a Ni3Sc2Y(110) slab (P4/mmm, #123) (6.8-Å-thick slab) was studied in DFT-LDA, where its work function Φ equals 3.60 eV.

The (001) surface of NpSe (Fm-3m) (11.4 Å film) was studied in DFT (PBEsol), where its work function Φ equals 3.10 eV.

Within SOGGA, a Ca4LaSe5(110) slab (I4/mmm, #139) (8.9-Å-thick slab) is found to have a work function Φ of 2.53 eV.

Within DFT (PBEsol), a Pd3Pt4Ru(100) slab (I4/mmm, #139) (5.8-Å-thick slab) is found to have a work function Φ of 5.42 eV.

Within HSE06 hybrid DFT, the (100) surface of Au2Ag2SnBi (I4mm) (6.2 Å film) (remark: doubtful) is found to have a work function Φ of 4.15 eV.

An ultrathin sheet of GeP (P-3m1, #164) (4 layers thick) was studied in DFT-LDA, where its work function Φ equals 4.62 eV.

The (10-10) surface of YbZnSn (P63mc) (8.0 Å film) was studied in r²SCAN+SOC, where its work function Φ equals 4.49 eV.

The (100) surface of HfCoPt2 (I4/mmm) (3.9 Å film) was studied in HSE06 hybrid DFT (remark: doubtful), where its work function Φ equals 4.52 eV.

a Mg2Pd2Sc(10-11) slab (P-3m1, #164) (12.7-Å-thick slab) was studied in HISS, where its work function Φ equals 3.59 eV.

a CuDyOSe(101) slab (P4/nmm, #129) (3.5-Å-thick slab) was studied in r2SCAN meta-GGA (remark: not the ground state; doubtful: the cell isn't fully relaxed), where its work function Φ equals 3.94 eV.

Within r²SCAN+rVV10, a CaIrRhSn2(100) slab (P4/nmm, #129) (8.8-Å-thick slab) is found to have a work function Φ of 4.16 eV.

a CuH2Ti2(100) slab (I4/mmm, #139) (7.8-Å-thick slab) was studied in HSEsol, where its work function Φ equals 3.72 eV.

Within mBEEF, a CoGeIrTi(100) slab (I-4m2, #119) (9.6-Å-thick slab) is found to have a work function Φ of 4.26 eV.

Within HISS, an Au2SnSrZn(100) slab (I-4m2, #119) (8.8-Å-thick slab) is found to have a work function Φ of 3.90 eV.

Within r²SCAN+D3(BJ), an ultrathin sheet of NiSe (R-3m, #166) (1 ML) is found to have a work function Φ of 4.84 eV.

Within optB88-vdW, the (11-20) surface of YRhAl4Ge2 (R-3m) (8.2 Å film) is found to have a work function Φ of 4.24 eV.

Within r2SCAN meta-GGA, an Au2CuIn(100) slab (I4/mmm, #139) (8.3-Å-thick slab) is found to have a work function Φ of 4.36 eV.

an AlPd2Pt(101) slab (I4/mcm, #140) (11.1-Å-thick slab) was studied in r²SCAN+SOC, where its work function Φ equals 4.96 eV.

Within MS0, a FeGaHfIr(110) slab (F-43m, #216) (8.7-Å-thick slab) (remark: doubtful) is found to have a work function Φ of 4.40 eV.

Within v2-sregTM, a Bi3Pd2Sr2(100) slab (C2/m, #12) (15.9-Å-thick slab) is found to have a work function Φ of 3.14 eV.

The (10-10) surface of CrIr5 (P-62m) (16.2 Å film) was studied in HSE06 hybrid DFT (remark: doubtful: the cells may be in different spin or electronic states, so their differences needn't come from the stated change), where its work function Φ equals 4.96 eV.

Within DFT (PBEsol), a (0001) film of Cr3N2 (about 7 Å thick, with C for the outermost N) is found to have a work function Φ of 6.01 eV.

The (100) surface of Sc5SiS5 (C2/m) (11.0 Å film) was studied in HSE06 hybrid DFT, where its work function Φ equals 3.54 eV.

Within SCAN, an ordered Hf0.5Ti0.5B2(100) slab (I-4m2, #119) (6.4-Å-thick slab) is found to have a work function Φ of 4.62 eV.

Within HSE06 hybrid DFT, a rhombohedral Ni3Se2(0001) slab (R32, #155) (19.0-Å-thick slab) is found to have a work function Φ of 5.39 eV.

a FeIn4Ir5(110) slab (P4/mmm, #123) (8.5-Å-thick slab) was studied in DFT (PBEsol), where its work function Φ equals 4.72 eV.

Within HISS, a Ca3Ga3Ge2Pd(10-10) slab (P-62m, #189) (6.0-Å-thick slab) is found to have a work function Φ of 3.48 eV.

a GeNi5(110) slab (Cmme, #67) (4.0-Å-thick slab) was studied in r2SCAN meta-GGA, where its work function Φ equals 4.88 eV.

an AuFeZn(101) slab (P4/nmm, #129) (11.3-Å-thick slab) was studied in r2SCAN meta-GGA, where its work function Φ equals 4.32 eV.

Within r2SCAN meta-GGA, the (100) surface of InGa2N2As (Imm2) (6.9 Å film) is found to have a work function Φ of 4.46 eV.

The (110) surface of FeCo5 (P4/mmm) (6.9 Å film) was studied in TM, where its work function Φ equals 4.57 eV.

Within vdW-DF-cx, the (110) surface of MgRuCoSi (F-43m) (10.3 Å film) is found to have a work function Φ of 4.09 eV.